Task: estimate the DFT-HSE06 result for a neutral Ta vacancy in TaMo2Si6 [C222] (36-atom cell).
Answer: density of states within about 0.4 eV of the Fermi level 0.255 states/eV per atom

Task: estimate the DFT-r2SCAN result for Sn_In in tetragonal LaScIn [P4/nmm, No. 129] (1 in every 8 substituted).
Answer: substitution energy -0.80 eV

Q: What does vdW-DF-cx give for orthorhombic InB3N3P [Amm2, No. 38] (remark: doubtful)?
A: The density of states within about 0.4 eV of the Fermi level is 0.194 states/eV per atom.

Task: estimate the DFT-PBEsol result for Cd_In in hexagonal Ti5In3 [P6_3/mcm, No. 193] (1 in every 12 substituted).
Answer: substitution energy 0.82 eV

Task: estimate the DFT-r2SCAN result for monoclinic CsHgBrI2 (010) [P2_1/m, No. 11] (6.7 Å thick film).
Answer: mean distance to the nearest neighbour 2.875 Å, distance between the film's outermost nuclei 4.215 Å and shortest distance between two atoms 2.589 Å

Q: What does r2SCAN+rVV10 give for trigonal Cr2InCl6 (11-20) [P-31m, No. 162] (12.4 Å thick film)?
A: The magnetic moment is 0.78 μB/atom.

Q: What does rev-vdW-DF2 give for V_As× (site 5 of 6) in rhombohedral Ga6AlAs6Sb [R3m, No. 160] (pure-element reservoirs, 42-atom supercell) (remark: doubtful: it includes the strain energy of another functional's geometry)?
A: The formation energy is 2.79 eV.

Q: What does BLYP give for monoclinic Fe2Au4Pd3 [C2/m, No. 12]?
A: The magnetic moment is 0.77 μB/atom.